Relaxed structures from a DFT study of B on S's site in Ge4SeS3 (P-1)

They can include metastable forms and reference structures, such as a clean host or a free molecule. Learned potentials proposed many of the starting structures, and made any amorphous part.

A periodic cell (BGe72S53Se18, charge +5), relaxed in r2SCAN+rVV10:
144
Lattice="6.8548 8.5378 -10.6638 6.9353 8.5062 10.6651 10.3842 -8.4173 -10.6642" pbc="T T T"
Ge 14.534 1.182 -17.47
Ge 16.866 1.977 -15.632
Ge 18.967 4.917 -14.688
Ge 13.236 4.548 -14.575
Se 14.375 -3.388 -14.456
Ge 14.747 -0.922 -14.28
Se 13.444 2.023 -14.274
S 15.606 4.946 -14.27
S 21.313 5.247 -14.338
S 16.432 1.421 -12.371
S 18.453 5.148 -12.282
S 11.469 -3.476 -12.249
S 10.401 2.17 -12.225
S 12.681 4.989 -12.245
S 13.831 -0.802 -12.141
Ge 11.364 -1.089 -11.989
Ge 16.194 4.512 -11.972
Ge 10.295 4.594 -11.985
Ge 12.57 7.407 -11.951
Ge 18.329 7.575 -11.922
Ge 14.05 1.573 -11.765
Ge 10.434 -7.317 -9.559
Ge 9.288 -1.655 -9.464
Ge 8.111 4.01 -9.453
Ge 12.938 -4.64 -9.356
Ge 13.866 4.007 -9.425
Ge 19.784 4.02 -9.449
Ge 16.191 6.789 -9.441
Ge 22.037 6.853 -9.402
Ge 11.635 1.156 -9.344
Ge 17.342 1.198 -9.298
Ge 10.513 6.739 -9.339
S 17.338 3.493 -9.168
S 10.491 -4.943 -9.053
S 12.806 -2.14 -9.075
Ge 15.007 -1.568 -9.09
S 8.091 6.393 -9.06
S 13.826 6.42 -9.064
S 19.654 6.428 -9.105
S 10.372 9.167 -9.066
S 16.134 9.197 -9.12
S 21.89 9.297 -9.145
S 9.259 0.734 -9.016
S 15.029 0.759 -8.973
S 11.5 3.558 -9.032
S 7.53 -4.941 -7.079
S 16.796 6.344 -7.098
S 6.367 0.71 -7.014
S 12.146 0.712 -6.961
S 5.212 6.361 -7.01
S 10.995 6.367 -6.972
Se 7.529 9.166 -6.993
Se 18.99 9.29 -6.97
Se 9.833 -2.144 -6.917
Se 8.653 3.543 -6.866
Se 14.383 3.645 -6.919
Se 13.239 9.255 -6.934
Ge 9.826 -4.607 -6.824
Ge 6.47 -1.697 -6.732
Ge 5.325 3.962 -6.733
Ge 11.191 3.984 -6.65
Ge 16.896 3.977 -6.716
Ge 7.568 6.625 -6.729
Ge 13.366 6.733 -6.677
Ge 19.157 6.741 -6.746
Ge 10.082 9.566 -6.697
Ge 15.762 9.607 -6.727
Ge 12.328 -1.678 -6.613
Ge 8.731 0.987 -6.638
Ge 14.46 1.167 -6.481
Ge 7.526 4.375 -4.557
Ge 5.089 1.781 -4.02
Ge 10.819 1.922 -3.969
Ge 16.619 1.943 -3.958
Ge 13.045 4.693 -3.979
Ge 18.788 4.695 -3.968
Ge 15.482 7.565 -3.985
Ge 11.903 10.347 -3.976
Ge 14.353 13.178 -3.965
Ge 8.521 -1.154 -3.948
Ge 14.273 -0.911 -3.925
Ge 17.848 10.274 -3.905
Se 8.768 10.822 -3.941
Se 5.246 -0.744 -3.79
Se 10.992 -0.609 -3.755
Se 15.57 5.039 -3.772
Ge 9.395 7.609 -3.76
Se 14.45 10.654 -3.755
S 7.478 2.102 -3.728
S 13.196 2.288 -3.696
S 18.986 2.286 -3.718
Se 9.796 5.098 -3.682
S 17.878 7.861 -3.678
S 16.718 13.515 -3.681
S 11.762 7.963 -3.555
S 4.577 2.113 -1.66
S 2.342 -0.69 -1.631
S 8.097 -0.697 -1.601
S 13.846 -0.528 -1.581
S 10.356 2.189 -1.592
S 16.112 2.247 -1.591
S 12.65 5.081 -1.588
S 14.951 7.873 -1.607
S 11.532 10.834 -1.627
S 13.849 13.55 -1.598
S 6.65 5.119 -1.54
Ge 2.206 1.716 -1.385
Ge 9.151 10.691 -1.37
Ge 7.971 1.745 -1.344
Ge 13.714 1.878 -1.328
Ge 4.343 4.487 -1.301
Ge 16.018 4.653 -1.291
Ge 12.561 7.481 -1.25
S 8.875 8.3 -1.27
Ge 14.946 10.289 -1.279
Ge 11.467 13.235 -1.322
Ge 13.774 15.955 -1.3
Ge 10.279 4.581 -1.195
B 7.105 8.684 -0.645
Ge 6.492 6.754 -0.076
Ge 10.539 6.922 1.095
Ge 5.884 1.046 1.23
Ge 11.658 1.133 1.189
Ge 13.952 4.016 1.181
Ge 8.22 3.738 1.27
Ge 12.858 9.664 1.276
S 11.582 3.564 1.515
S 13.862 6.433 1.546
S 5.833 3.479 1.59
S 8.112 6.235 1.573
S 10.454 9.283 1.576
S 12.699 12.085 1.571
S 8.755 3.477 3.62
Se 10.91 6.415 3.592
S 7.615 9.124 3.554
S 3.038 3.427 3.66
Se 9.777 12.051 3.722
Se 5.229 6.325 3.832
Ge 11.126 3.882 3.89
Ge 10.02 9.521 3.942
Ge 5.418 3.723 3.969
Ge 7.733 6.754 4.015
Ge 9.691 7.367 6.683
Se 6.398 7.842 6.895

A periodic cell (BGe72S53Se18, charge +4, atomic moments summing to 0.5 μB), relaxed in r2SCAN+rVV10:
144
Lattice="6.8548 8.5378 -10.6638 6.9353 8.5062 10.6651 10.3842 -8.4173 -10.6642" pbc="T T T"
Ge 14.484 1.293 -17.411
Ge 16.621 1.454 -15.278
Ge 18.852 4.759 -14.677
Ge 14.427 -0.859 -14.631
Ge 13.177 4.648 -14.551
S 21.221 5.172 -14.329
Se 13.398 2.144 -14.248
S 15.545 4.974 -14.209
S 11.483 -3.432 -12.25
S 13.871 -0.732 -12.287
S 18.397 5.119 -12.255
S 16.354 1.654 -12.23
S 10.353 2.239 -12.193
S 12.613 5.049 -12.208
Ge 11.432 -1.036 -11.968
Ge 10.235 4.656 -11.97
Ge 16.143 4.497 -11.888
Ge 12.504 7.461 -11.941
Ge 18.277 7.539 -11.896
Ge 13.935 1.605 -11.764
B 17.4 0.393 -11.226
Ge 10.395 -7.269 -9.489
Ge 9.254 -1.635 -9.447
Ge 8.094 4.008 -9.445
Ge 13.836 4.034 -9.367
Ge 19.726 4.072 -9.435
Ge 16.17 6.835 -9.367
Ge 21.966 6.905 -9.382
Ge 12.821 -4.592 -9.348
Ge 11.565 1.196 -9.317
Ge 10.444 6.811 -9.301
Ge 17.252 1.259 -9.213
S 12.71 -2.087 -9.061
Ge 14.91 -1.534 -9.061
S 17.279 3.559 -9.092
S 8.062 6.406 -9.058
S 16.11 9.247 -9.082
S 21.852 9.34 -9.076
S 10.418 -4.908 -9
S 9.192 0.772 -9.02
S 11.464 3.613 -8.977
S 13.79 6.446 -8.998
S 19.599 6.491 -9.039
S 10.303 9.206 -9.028
S 14.936 0.8 -8.9
S 7.475 -4.879 -7.032
S 6.291 0.737 -7.031
S 5.18 6.38 -7.004
S 16.763 6.407 -7.015
Se 9.733 -2.079 -6.919
S 12.067 0.755 -6.925
Se 8.614 3.554 -6.864
Se 14.35 3.667 -6.864
Se 20.135 3.682 -6.915
Se 7.444 9.174 -6.91
Se 13.211 9.29 -6.921
Se 18.953 9.353 -6.904
Ge 6.365 -1.673 -6.781
S 10.996 6.376 -6.849
Ge 5.295 3.98 -6.723
Ge 7.529 6.657 -6.738
Ge 19.136 6.818 -6.667
Ge 9.969 9.647 -6.655
Ge 15.723 9.701 -6.707
Ge 9.818 -4.596 -6.649
Ge 12.2 -1.643 -6.585
Ge 8.66 0.983 -6.646
Ge 11.154 3.915 -6.588
Ge 16.871 4.034 -6.646
Ge 13.432 6.782 -6.611
Ge 14.385 1.18 -6.429
Ge 9.93 7.321 -4.629
Ge 7.496 4.4 -4.541
Ge 5.034 1.835 -3.986
Ge 10.789 1.9 -3.957
Ge 18.836 4.713 -3.972
Ge 11.915 10.324 -3.985
Ge 8.47 -1.154 -3.911
Ge 14.191 -0.965 -3.889
Ge 16.578 1.962 -3.92
Ge 13.047 4.68 -3.944
Ge 15.458 7.601 -3.941
Ge 17.799 10.331 -3.876
Ge 14.3 13.226 -3.949
Se 5.191 -0.692 -3.773
Se 4.04 5.018 -3.779
Se 8.642 10.659 -3.844
Se 14.445 10.709 -3.758
Se 10.948 -0.639 -3.718
Se 16.712 -0.571 -3.745
S 7.424 2.133 -3.7
S 13.17 2.27 -3.664
S 18.952 2.294 -3.683
Se 9.828 4.967 -3.714
Se 15.559 5.067 -3.723
S 12.056 7.911 -3.694
S 16.66 13.571 -3.66
S 17.844 7.923 -3.638
S 2.274 -0.653 -1.598
S 8.032 -0.66 -1.559
S 4.54 2.156 -1.625
S 10.32 2.187 -1.577
S 16.09 2.26 -1.553
S 12.648 5.068 -1.568
S 14.931 7.921 -1.574
S 11.548 10.745 -1.631
S 13.789 13.571 -1.589
S 13.804 -0.559 -1.539
S 6.629 5.155 -1.463
Ge 2.165 1.76 -1.348
Ge 7.931 1.776 -1.314
Ge 13.69 1.864 -1.294
Ge 4.319 4.548 -1.285
Ge 12.545 7.482 -1.305
S 8.689 8.316 -1.254
Ge 14.894 10.341 -1.268
Ge 9.153 10.633 -1.338
Ge 11.417 13.161 -1.326
Ge 13.695 15.982 -1.275
Ge 10.282 4.593 -1.171
Ge 16.04 4.683 -1.244
Ge 6.351 6.861 -0.099
Ge 10.294 7.093 0.888
Ge 11.635 1.161 1.234
Ge 13.929 4.026 1.232
Ge 5.823 1.094 1.251
Ge 8.116 3.831 1.257
Ge 12.777 9.692 1.267
S 11.541 3.589 1.516
S 13.824 6.447 1.521
S 5.747 3.518 1.626
S 7.979 6.333 1.57
S 10.347 9.401 1.565
S 12.677 12.108 1.573
Se 10.829 6.481 3.468
S 8.68 3.558 3.605
S 7.553 9.17 3.622
S 2.954 3.482 3.697
Ge 11.046 3.996 3.872
Se 5.164 6.358 3.858
Ge 5.339 3.769 4.006
Ge 7.687 6.784 4.026
Ge 9.967 9.562 3.952
Ge 9.636 7.422 6.714

A periodic cell (BGe32S23Se8, charge -3), relaxed in r2SCAN+rVV10 with forces of up to 0.13 eV/Å left:
64
Lattice="2.3529 -11.3034 -0.0003 -11.5463 -0.0593 -0.0006 -3.515 2.8268 -10.6645" pbc="T T T"
Ge -6.903 -7.421 -9.501
Ge -2.285 -1.619 -9.452
Ge -1.053 -7.452 -9.364
Ge -10.275 -4.642 -9.375
Ge -4.525 -4.57 -9.41
Ge -8.031 -1.771 -9.403
Ge -11.604 1.022 -9.422
Ge -5.65 1.026 -9.229
S -9.274 -7.851 -9.067
S -12.654 -5.047 -9.083
S -6.907 -5.004 -9.075
S -10.403 -2.218 -9.067
S -4.66 -2.136 -9.068
S -13.919 0.646 -9.101
S -3.427 -7.865 -9.027
S -8.077 0.628 -9.036
Se -6.353 -7.798 -6.957
S -9.739 -5.051 -6.998
S -3.965 -5.009 -7.021
Se -1.783 -2.062 -6.951
S -11.006 0.635 -7.047
Se -0.624 -7.65 -6.859
Se -7.542 -2.178 -6.911
S -5.363 0.634 -6.844
Ge -9.645 -7.476 -6.671
Ge -7.383 -4.693 -6.692
Ge -1.596 -4.615 -6.679
Ge -5.036 -1.752 -6.671
Ge -10.853 -1.729 -6.704
Ge -3.833 -7.405 -6.648
Ge -8.643 0.988 -6.644
Ge -3.247 1.268 -5.716
Ge -3.691 -9.501 -3.992
Ge -1.763 -7.021 -4.005
Ge -7.606 -6.871 -3.977
Ge -11.113 -3.872 -3.956
Ge -5.316 -3.929 -3.947
Ge -8.895 -1.059 -3.94
Ge -3.173 -1.107 -3.868
Ge 0.887 -9.367 -3.774
B -1.548 -9.176 -3.754
S -7.454 -9.18 -3.701
Se -10.858 -6.359 -3.703
Se -5.095 -6.421 -3.718
S -8.744 -3.484 -3.658
S -2.963 -3.521 -3.666
Se -6.389 -0.754 -3.72
Se -12.295 -0.613 -3.681
Ge -1.365 -9.487 -1.659
S -4.481 -9.197 -1.579
S -8.012 -6.333 -1.577
S -2.22 -6.327 -1.59
S -5.811 -3.535 -1.579
S -0.059 -3.431 -1.611
S -9.307 -0.64 -1.591
S -3.552 -0.679 -1.547
Ge -6.966 -9.484 -1.446
S 1.172 -9.075 -1.45
Ge -8.186 -3.937 -1.308
Ge -2.428 -3.933 -1.322
Ge -4.561 -6.819 -1.226
Ge -10.389 -6.742 -1.186
Ge -5.903 -1.108 -1.242
Ge -0.127 -1.023 -1.195

A periodic cell (BGe32S23Se8, charge -1), relaxed in r2SCAN+rVV10:
64
Lattice="2.3529 -11.3034 -0.0003 -11.5463 -0.0593 -0.0006 -3.515 2.8268 -10.6645" pbc="T T T"
Ge -12.577 -7.49 -9.408
Ge -6.78 -7.421 -9.425
Ge -10.278 -4.661 -9.36
Ge -8.013 -1.777 -9.416
Ge -2.227 -1.787 -9.416
Ge -11.404 1.011 -9.367
Ge -4.504 -4.654 -9.34
Ge -5.652 1.012 -9.327
S -9.146 -7.872 -9.062
S -12.678 -5.069 -9.057
S -10.391 -2.223 -9.064
S -4.604 -2.227 -9.085
S -13.818 0.59 -9.104
S -3.38 -7.89 -9.021
S -6.895 -5.028 -9.028
S -8.031 0.63 -9.006
S -9.753 -5.074 -6.971
S -3.965 -5.035 -6.979
S -10.939 0.619 -7.012
S -5.086 0.577 -6.973
Se -6.286 -7.815 -6.943
Se -0.521 -7.81 -6.924
Se -7.51 -2.164 -6.924
Se -1.748 -2.125 -6.917
Ge -2.704 0.952 -6.755
Ge -9.545 -7.477 -6.665
Ge -1.602 -4.671 -6.665
Ge -10.782 -1.774 -6.701
Ge -4.99 -1.838 -6.694
Ge -3.784 -7.45 -6.609
Ge -7.392 -4.685 -6.64
Ge -8.558 0.982 -6.592
Ge -3.719 -9.575 -4.125
Ge -7.703 -6.875 -3.959
Ge -5.335 -3.921 -3.963
Ge -11.104 -3.837 -3.966
Ge -8.885 -1.088 -3.956
Ge 0.429 -9.422 -3.858
Ge -1.831 -6.941 -3.906
Ge -3.223 -1.143 -3.898
Se -12.365 -0.539 -3.769
S -7.574 -9.175 -3.716
Se -5.166 -6.414 -3.729
Se -10.91 -6.343 -3.687
S -8.732 -3.503 -3.658
S -2.967 -3.529 -3.667
Se -6.381 -0.783 -3.726
B -1.723 -9.083 -3.464
S -4.523 -9.205 -1.815
S 1.05 -9.055 -1.597
S -8.08 -6.352 -1.566
S -2.273 -6.321 -1.597
S -5.809 -3.554 -1.578
S -0.07 -3.365 -1.621
S -9.331 -0.646 -1.625
Ge -1.267 -9.628 -1.508
Ge -6.957 -9.492 -1.503
S -3.526 -0.72 -1.514
Ge -4.623 -6.853 -1.294
Ge -8.196 -3.94 -1.309
Ge -2.438 -3.906 -1.327
Ge -0.171 -0.94 -1.313
Ge -10.473 -6.691 -1.216
Ge -5.918 -1.136 -1.24

A periodic cell (BGe32S23Se8, charge -1), relaxed in r2SCAN+rVV10 with forces of up to 0.20 eV/Å left:
64
Lattice="2.3529 -11.3034 -0.0003 -11.5463 -0.0593 -0.0006 -3.515 2.8268 -10.6645" pbc="T T T"
Ge -6.834 -7.412 -9.526
Ge -13.747 -1.807 -9.47
Ge -7.996 -1.749 -9.476
Ge -12.566 -7.484 -9.428
Ge -10.212 -4.657 -9.377
Ge -4.44 -4.633 -9.376
Ge -11.44 1.048 -9.4
Ge -5.674 1.049 -9.37
S -4.577 -2.194 -9.158
S -9.218 -7.842 -9.093
S -3.398 -7.85 -9.062
S -12.606 -5.062 -9.065
S -6.827 -5.002 -9.088
S -10.356 -2.218 -9.122
S -13.838 0.605 -9.078
S -8.052 0.663 -9.08
Se -6.331 -7.776 -6.982
S -9.683 -5.056 -7.014
S -3.93 -5.015 -7.02
Se -7.485 -2.138 -6.995
Se -1.715 -2.128 -6.969
S -10.929 0.637 -7.044
S -5.131 0.633 -7.03
Se -0.556 -7.797 -6.918
Ge -4.979 -1.776 -6.776
Ge -9.557 -7.472 -6.7
Ge -3.814 -7.438 -6.667
Ge -7.321 -4.662 -6.706
Ge -1.556 -4.643 -6.729
Ge -10.752 -1.758 -6.75
Ge -8.571 1.017 -6.661
Ge -2.762 1.006 -6.739
Ge -7.637 -6.904 -4.07
Ge -3.256 -0.858 -4.109
Ge -2.069 -6.387 -3.954
Ge -5.055 -3.951 -4.044
Ge -11.038 -3.818 -4.005
Ge -8.948 -1.022 -4.006
Ge -3.321 -9.616 -3.762
S -7.431 -9.196 -3.772
Se -5.132 -6.457 -3.751
Se -11.02 -6.313 -3.801
S -2.63 -3.984 -3.752
Se -6.466 -0.704 -3.806
Se -12.288 -0.624 -3.823
Ge 0.527 -9.564 -3.741
S -8.652 -3.452 -3.749
B -1.436 -10.299 -3
S -8.048 -6.312 -1.691
S -5.666 -3.532 -1.703
S -9.358 -0.644 -1.652
S -3.658 -0.507 -1.724
S -4.459 -9.226 -1.592
S 0.065 -3.424 -1.623
Ge -6.963 -9.489 -1.527
S 1.228 -8.986 -1.462
S -2.208 -6.468 -1.529
Ge -8.08 -3.916 -1.441
Ge -5.983 -1.152 -1.353
Ge -0.188 -0.983 -1.361
Ge -10.401 -6.635 -1.316
Ge -2.28 -3.995 -1.336
Ge -4.613 -6.859 -1.233
Ge -1.142 -9.3 -1.105

A periodic cell (BGe32S23Se8, charge +1), relaxed in r2SCAN+rVV10:
64
Lattice="2.3529 -11.3034 -0.0003 -11.5463 -0.0593 -0.0006 -3.515 2.8268 -10.6645" pbc="T T T"
Ge -7.11 -7.195 -9.892
Ge -5.81 1.063 -9.631
Ge -2.216 -1.902 -9.514
Ge -8.068 -1.788 -9.464
Ge -11.492 1.021 -9.469
Ge -12.491 -7.507 -9.419
Ge -10.332 -4.69 -9.321
S -4.679 -2.291 -9.167
S -13.872 0.473 -9.201
S -8.164 0.665 -9.241
S -9.351 -7.862 -9.15
S -3.358 -7.747 -9.132
Ge -4.969 -4.58 -9.074
S -10.433 -2.253 -9.144
S -12.717 -5.123 -9.028
S -7.273 -4.85 -9.047
Se -6.426 -7.744 -7.306
S -5.238 0.664 -7.235
S -10.959 0.607 -7.122
Se -0.591 -7.918 -6.962
Se -1.761 -2.195 -6.997
S -9.924 -5.055 -6.939
S -4.115 -4.969 -6.945
Se -7.605 -2.065 -6.926
Ge -2.862 0.869 -6.864
Ge -8.574 1.072 -6.875
Ge -10.787 -1.796 -6.785
Ge -5.116 -1.672 -6.761
Ge -9.638 -7.506 -6.712
Ge -4.031 -7.362 -6.695
Ge -1.653 -4.689 -6.681
Ge -7.588 -4.617 -6.583
Ge -9.648 -9.634 -4.232
Ge -7.648 -6.755 -4.112
Ge -5.339 -3.744 -4.059
Ge -11.125 -4.04 -4.038
Ge -8.835 -0.96 -3.982
Ge -3.014 -1.003 -3.952
S -7.275 -9.166 -3.929
Ge -2.151 -7 -3.927
Se -5.152 -6.295 -3.862
Se -12.009 -0.881 -3.851
Se -11.072 -6.636 -3.831
S -8.745 -3.453 -3.761
S -2.963 -3.382 -3.691
Se -6.187 -0.308 -3.749
Ge -2.897 -9.415 -2.77
S -9.902 -9.386 -1.875
S -7.995 -6.347 -1.761
S 0.021 -3.608 -1.657
S -5.846 -3.478 -1.71
S -2.386 -6.326 -1.62
S -9.263 -0.612 -1.639
Ge -7.33 -9.465 -1.511
S -4.716 -8.905 -1.459
Ge -10.361 -7.037 -1.401
Ge -8.23 -3.958 -1.448
S -3.508 -0.578 -1.404
Ge -4.792 -6.527 -1.304
Ge -2.34 -3.911 -1.349
Ge -11.58 -1.207 -1.324
Ge -5.948 -1.118 -1.329
B -1.77 -10.166 -1.163
Ge -0.459 -8.93 -0.112

A periodic cell (BGe32S23Se8, charge +3), relaxed in r2SCAN+rVV10 with forces of up to 0.20 eV/Å left:
64
Lattice="2.3529 -11.3034 -0.0003 -11.5463 -0.0593 -0.0006 -3.515 2.8268 -10.6645" pbc="T T T"
Ge -6.871 -7.431 -9.525
Ge -12.533 -7.514 -9.356
Ge -4.485 -4.662 -9.4
Ge -10.292 -4.628 -9.357
Ge -13.726 -1.865 -9.437
Ge -8.03 -1.796 -9.37
Ge -11.42 1.012 -9.385
Ge -5.656 0.946 -9.308
S -9.241 -7.858 -9.075
S -12.679 -5.103 -9.076
S -6.903 -5.016 -9.115
S -10.399 -2.21 -9.082
S -4.589 -2.237 -9.119
S -13.809 0.556 -9.098
S -8.054 0.606 -9.078
S -3.403 -7.914 -8.995
Se -6.384 -7.817 -6.959
S -9.789 -5.027 -7.014
S -10.921 0.616 -7.012
S -5.123 0.578 -6.999
Se -0.566 -7.856 -6.878
Ge -4.033 -7.37 -6.859
S -3.96 -5.085 -6.937
Se -1.739 -2.182 -6.918
Se -7.511 -2.134 -6.899
Ge -9.612 -7.441 -6.716
Ge -7.426 -4.659 -6.7
Ge -1.518 -4.694 -6.728
Ge -10.775 -1.793 -6.706
Ge -4.987 -1.825 -6.742
Ge -8.547 0.919 -6.699
Ge -2.726 0.905 -6.743
Ge -3.56 -8.086 -4.487
Ge -9.959 -9.596 -4.107
Ge -5.146 -3.983 -4.078
Ge -7.761 -6.852 -4
Ge -11.019 -3.691 -3.976
Ge -2.996 -1.197 -3.932
Ge -8.797 -0.929 -3.94
Se -11.111 -6.287 -3.837
S -7.591 -9.219 -3.688
Ge -1.978 -6.209 -3.733
S -8.643 -3.395 -3.713
Se -12.087 -0.795 -3.729
Se -6.219 -0.254 -3.702
S -2.737 -3.821 -3.639
Se -5.23 -6.509 -3.521
B -3.481 -9.675 -3.009
S 0.843 -9.129 -1.835
S -5.729 -3.568 -1.753
S -8.199 -6.367 -1.676
S -4.587 -9.215 -1.565
S 0.107 -3.486 -1.553
S -9.22 -0.667 -1.566
S -3.435 -0.75 -1.601
Ge -1.575 -9.663 -1.535
S -2.203 -6.418 -1.436
Ge -8.151 -3.922 -1.396
Ge -7.071 -9.583 -1.347
Ge 0.956 -6.748 -1.344
Ge -5.789 -1.208 -1.288
Ge -11.58 -1.118 -1.191
Ge -2.227 -3.935 -1.099
Ge -4.564 -6.843 -0.858

A periodic cell (BGe32S23Se8, charge +3), relaxed in r2SCAN+rVV10 with forces of up to 0.16 eV/Å left:
64
Lattice="2.3529 -11.3034 -0.0003 -11.5463 -0.0593 -0.0006 -3.515 2.8268 -10.6645" pbc="T T T"
Ge -13.784 -1.806 -9.498
Ge -12.568 -7.492 -9.411
Ge -6.93 -7.408 -9.419
Ge -4.627 -4.675 -9.423
Ge -8.107 -1.774 -9.391
Ge -11.476 1.038 -9.358
Ge -5.835 1.018 -9.363
Ge -10.278 -4.634 -9.323
S -3.45 -7.909 -9.23
S -4.656 -2.221 -9.171
S -9.295 -7.84 -9.079
S -12.693 -5.107 -9.073
S -10.46 -2.21 -9.062
S -13.873 0.585 -9.07
S -8.156 0.665 -9.059
S -6.987 -4.995 -9.044
S -4.043 -5.037 -7.087
S -5.224 0.618 -7.11
S -9.828 -5.035 -6.98
S -10.981 0.618 -6.985
Se -6.415 -7.776 -6.947
Se -0.623 -7.845 -6.922
Se -1.774 -2.194 -6.934
Se -7.589 -2.123 -6.913
Ge -3.91 -7.434 -6.769
Ge -1.685 -4.703 -6.766
Ge -5.113 -1.76 -6.752
Ge -9.646 -7.448 -6.702
Ge -7.451 -4.662 -6.653
Ge -10.797 -1.794 -6.689
Ge -2.833 0.946 -6.748
Ge -8.611 1.011 -6.648
Ge -2.862 -1.489 -4.264
Ge -2.064 -6.185 -4.176
Ge -9.954 -9.643 -4.127
Ge -7.821 -6.742 -3.961
Ge -5.212 -3.94 -3.961
Ge -8.788 -0.987 -3.99
Ge -11.066 -3.756 -3.91
Ge -3.628 -9.417 -3.844
Se -11.106 -6.294 -3.813
Se -12.038 -0.839 -3.77
Se -5.295 -6.464 -3.741
Se -6.247 -0.61 -3.723
S -7.648 -9.163 -3.625
S -8.693 -3.413 -3.647
S -2.798 -3.834 -3.457
B -2.678 -8.724 -1.96
S 0.981 -9.15 -1.719
S -2.355 -6.9 -1.741
S -3.446 -0.831 -1.672
S -8.243 -6.327 -1.617
S -5.789 -3.558 -1.623
S -9.247 -0.62 -1.585
S -4.507 -9.123 -1.526
S 0.115 -3.43 -1.419
Ge -7.257 -9.62 -1.269
Ge 0.904 -6.677 -1.341
Ge -8.191 -3.896 -1.316
Ge -5.835 -1.162 -1.254
Ge -1.129 -9.924 -1.205
Ge -4.772 -6.692 -1.247
Ge -11.602 -1.084 -1.228
Ge -2.091 -3.793 -0.592

A periodic cell (BGe32S23Se8, charge +3), relaxed in r2SCAN+rVV10 with forces of up to 0.12 eV/Å left:
64
Lattice="2.3529 -11.3034 -0.0003 -11.5463 -0.0593 -0.0006 -3.515 2.8268 -10.6645" pbc="T T T"
Ge -4.689 -4.598 -9.505
Ge -2.29 -1.805 -9.474
Ge -6.892 -7.412 -9.419
Ge -1.05 -7.411 -9.442
Ge -8.05 -1.806 -9.412
Ge -11.428 0.992 -9.362
Ge -5.722 0.964 -9.411
Ge -10.266 -4.646 -9.332
S -3.407 -7.899 -9.201
S -4.691 -2.194 -9.163
S -9.247 -7.879 -9.064
S -10.43 -2.233 -9.087
S -13.841 0.556 -9.096
S -8.083 0.631 -9.091
S -12.706 -5.109 -9.034
S -7.012 -5.008 -9.036
S -4.093 -5.024 -7.121
S -5.17 0.595 -7.095
S -9.814 -5.043 -6.99
S -10.924 0.583 -7.003
Se -0.534 -7.883 -6.934
Se -6.364 -7.808 -6.949
Se -1.77 -2.203 -6.901
Se -7.569 -2.126 -6.91
Ge -3.897 -7.42 -6.818
Ge -1.801 -4.669 -6.801
Ge -5.063 -1.808 -6.769
Ge -2.798 0.857 -6.763
Ge -9.541 -7.44 -6.691
Ge -10.752 -1.829 -6.725
Ge -8.537 0.959 -6.702
Ge -7.442 -4.647 -6.633
Ge -1.655 -6.585 -4.874
Ge -9.891 -9.612 -4.084
Ge -2.961 -1.217 -4.071
Ge -7.699 -6.739 -3.971
Ge -5.271 -3.875 -3.957
Ge -11.039 -3.749 -4.029
Ge -8.771 -0.956 -3.989
Se -10.918 -6.298 -3.907
Ge -3.498 -9.362 -3.845
Se -5.186 -6.401 -3.72
S -8.682 -3.386 -3.678
Se -12.028 -0.802 -3.743
Se -6.222 -0.56 -3.734
S -7.572 -9.162 -3.617
S -2.855 -3.59 -3.569
B -2.629 -8.622 -1.923
S 1.037 -9.111 -1.691
S -2.323 -6.825 -1.673
S -4.466 -9.088 -1.567
S -8.207 -6.308 -1.634
S -5.813 -3.5 -1.619
S 0.035 -3.461 -1.576
S -3.436 -0.75 -1.611
S -9.193 -0.633 -1.581
Ge 0.926 -6.65 -1.393
Ge -7.182 -9.619 -1.27
Ge -8.213 -3.881 -1.339
Ge -5.857 -1.102 -1.257
Ge -4.71 -6.659 -1.22
Ge -2.278 -3.707 -1.17
Ge -11.553 -1.101 -1.236
Ge -1.09 -9.812 -1.088

A periodic cell (BGe32S23Se8, charge +2, atomic moments summing to 0.6 μB), relaxed in r2SCAN+rVV10 with forces of up to 0.16 eV/Å left:
64
Lattice="2.3529 -11.3034 -0.0003 -11.5463 -0.0593 -0.0006 -3.515 2.8268 -10.6645" pbc="T T T"
Ge -6.791 -7.363 -9.5
Ge -12.537 -7.482 -9.389
Ge -4.533 -4.609 -9.37
Ge -13.735 -1.856 -9.424
Ge -8.011 -1.765 -9.411
Ge -11.329 1.019 -9.373
Ge -10.291 -4.652 -9.323
Ge -5.634 1.044 -9.286
S -9.131 -7.857 -9.105
S -6.921 -4.98 -9.057
S -10.375 -2.209 -9.057
S -4.585 -2.168 -9.054
S -13.73 0.587 -9.101
S -3.347 -7.882 -9.001
S -12.681 -5.082 -9.011
S -7.987 0.662 -8.97
Se -6.294 -7.76 -6.989
S -9.77 -5.039 -6.972
S -4.003 -5.009 -6.99
Se -7.468 -2.146 -6.951
S -10.865 0.616 -6.98
Se -0.476 -7.833 -6.915
Se -1.712 -2.136 -6.917
S -4.951 0.562 -6.859
Ge -9.532 -7.431 -6.72
Ge -3.82 -7.384 -6.668
Ge -7.404 -4.667 -6.669
Ge -1.624 -4.669 -6.652
Ge -4.938 -1.936 -6.683
Ge -10.743 -1.811 -6.701
Ge -2.509 0.972 -6.729
Ge -8.506 1.068 -6.639
Ge -3.625 -9.931 -4.763
Ge -9.843 -9.602 -4.087
Ge -8.951 -1.174 -4.06
Ge -7.723 -6.754 -3.978
Ge -11.261 -3.94 -3.959
Ge -5.353 -3.861 -4
Ge -3.048 -1.071 -4.004
Se -6.401 -0.864 -3.867
S -7.478 -9.179 -3.747
Se 0.295 -6.454 -3.734
Se -5.215 -6.363 -3.669
S -8.853 -3.561 -3.723
S -2.96 -3.467 -3.689
Se -12.079 -0.801 -3.73
Ge -2.177 -6.952 -3.594
B -2.742 -8.983 -2.994
S -4.215 -9.038 -1.813
S 1.089 -9.179 -1.725
S -9.201 -0.702 -1.674
S -8.199 -6.352 -1.629
S -5.867 -3.47 -1.63
S -0.069 -3.49 -1.583
S -3.508 -0.642 -1.62
Ge -6.806 -9.609 -1.489
Ge -1.231 -9.603 -1.506
S -2.435 -6.096 -1.437
Ge -8.274 -3.918 -1.363
Ge 0.99 -6.755 -1.271
Ge -2.49 -3.684 -1.316
Ge -5.909 -1.043 -1.326
Ge -4.729 -6.701 -1.152
Ge -11.577 -1.125 -1.226
